First-principles data

DFT-r2SCAN gives Ni3BeAlSi5 [P3m1] a volume of 12.8 Å³/atom.

DFT-HSE06 gives Na2AgZn2TaO6 [C2/m] a theoretical least direct gap of 3.00 eV and a theoretical band gap with spin-orbit coupling of 2.78 eV.

DFT-r2SCAN gives TcPt4 [P63/mmc] (no spin) a density of 19.38 g/cm³, a cohesive energy of 5.89 eV/atom and a states at Fermi level of 1.174 per eV per atom.

DFT-r2SCAN gives Ti3SnN2 [P63/mmc] a volume of 12.6 Å³/atom.

DFT-r2SCAN gives Zr3TeO8 [P2_1] an energy of formation of -3.03 eV/atom.

DFT-r2SCAN predicts that KCu3WS4 [P2_1] has a net moment of 0.00 μB/atom.

r2SCAN+U predicts that Ca9Ni8FeO18 [C2/m] has a largest atomic moment of 3.52 μB, a magnetisation of 0.00 T and a lead of parallel spins over the best other order of -1 meV per magnetic atom.

DFT-r2SCAN gives Pt4HgSn7 [P-43m] a density of 11.15 g/cm³, an energy above competing phases of 24 meV/atom, a cohesive energy of 4.24 eV/atom and a states at Fermi level of 0.33 per eV per atom.

DFT-HSE06 gives ordered Mg0.5Hg0.5Te [I-42d] a theoretical least direct gap of 1.63 eV and a theoretical band gap with spin-orbit coupling of 1.35 eV.

DFT-r2SCAN predicts that Sc6Al4B9 [P-3m1] has a density of 3.38 g/cm³, an energy above competing phases of 82 meV/atom, a cohesive energy of 5.66 eV/atom and a states at Fermi level of 0.32 per eV per atom.

DFT-r2SCAN gives CuGaAl2As2S2 [P-4m2] a volume of 20.5 Å³/atom.

the Wannier-Mott model (on r2SCAN's masses and permittivity) predicts that Ho2O2Te [I4/mmm] (remark: by the Wannier-Mott model; 4f levels left out) has a theoretical binding energy of the exciton that the optical gap counts of 0.06 eV.

DFT-r2SCAN gives a (10-1)-oriented surface of Rb2SiBr4 [P2_1/m] an ionization energy of 5.66 eV.

DFT-HSE06 gives TlSr2Cr2OsO12 [C2/c] a theoretical band gap of 0.78 eV.

r2SCAN+rVV10 gives Sr3LaAsSe3 [I-43m] a bulk modulus of 51 GPa.

DFT-r2SCAN predicts that a (001)-oriented surface of Pd3Pt5Au4 [Pmmm] has an adsorption energy of O by r2SCAN of 2.41 eV, an adsorption energy of OOH by r2SCAN of 4.21 eV and an adsorption energy of O less that of OOH by r2SCAN of -1.80 eV.